DFT results

With MACE-MPA-0 (machine-learned potential), we obtain for monoclinic PdPt2Sn4 [Cm, #8] a shear modulus (Hill average) of 28.39 GPa, a Young's modulus (Hill average) of 77.44 GPa, a highest zone-centre vibration of the computed cell of 180.7 cm⁻¹, an energy of mixing from Pd3Sn4 and Pt3Sn4 in the C2/m structure of -7.918 meV/atom, a Poisson's ratio (Hill average) of 0.364 and a longitudinal speed of sound in a polycrystal of 3.498 km/s.
Calculations on cubic Ca4Au4BiSb3 [P-43m, #215] (on the lattice of Sr4Au4BiSb3) with r2SCAN (remark: without LO-TO splitting) yield a highest zone-center phonon frequency of 165 cm⁻¹.
Calculations on CdIr2Sn2 [P-3m1] with PBEsol yield a lowest optical phonon at the zone centre (negative if imaginary) of 74.82 cm⁻¹.
With HSE06, we obtain for orthorhombic Cd2SnO4 [Pbam, #55] (+2.4% shear strain between [001] and [010]) a mean distance to the nearest neighbour of 2.121 Å, a shortest distance from Sn to its first shell of neighbours of 2.046 Å and a longest distance from Sn to its first shell of neighbours of 2.102 Å.
Calculations on LaSc2O4I [P4/mmm] with HSE06 yield a calculated band gap of 2.50 eV.
Calculations on cubic SrAg4In [F-43m, #216] with HISS+SOC yield a calculated band gap of 0.00 eV.
With r2SCAN, we obtain for orthorhombic Na3Li3TePo2 [Imm2, #44] (+2.25% uniaxial strain along [001]) an energy relative to the unstrained cell of 1.363 meV/atom and a uniaxial stress, positive in tension of 0.668 GPa.
Calculations on hexagonal ZrPtGa [P6_3/mmc, #194] with r2SCAN+SOC yield a density of states within about 0.2 eV of the Fermi level of 0.570 states/eV per atom.
With LDA, we obtain for Li9NTe3 [Pm-3m] (remark: doubtful: it includes the strain energy of another functional's geometry) a formation energy of -0.94 eV per atom.
With AM05, we obtain for tetragonal TaNbPdNi [P4mm, #99] a formation energy of -0.26 eV per atom.
Calculations on Rb2CdGeS4 [I-4] (on the lattice of K2CdGeS4) with PBEsol yield a lowest optical phonon at the zone centre (negative if imaginary) of 41.24 cm⁻¹, a mean electronic relative permittivity of 4.778, a long-wavelength refractive index (mean over directions) of 2.186 and a birefringence (extraordinary less ordinary index) of -0.115.
Calculations on monoclinic KNaTl2O2 [Cm, #8] with MACE-MPA-0 (machine-learned potential) (remark: without LO-TO splitting) yield a highest zone-center phonon frequency of 337 cm⁻¹.
With r2SCAN, we obtain for trigonal Cs2AgRhCl6 [P-3m1, #164] (-1% biaxial strain in the (10-10) plane) a static dielectric constant of 6.5.
Calculations on rock-salt InAs [Fm-3m] with LDA yield a density of states within about 0.4 eV of the Fermi level of 0.530 states/eV per atom.
Calculations on hexagonal Mo3As2P [P-62c, #190] with HISS yield a density of states within about 0.4 eV of the Fermi level of 0.303 states/eV per atom, a highest zone-centre vibration of the computed cell of 393.7 cm⁻¹ and an energy of mixing from MoP and MoAs in the P-6m2 structure of 21.67 meV/atom.
With r2SCAN, we obtain for MgB2SeS3 [Cm] (+1.5% biaxial strain in the (100) plane) a volume of 18.7 Å³ per atom.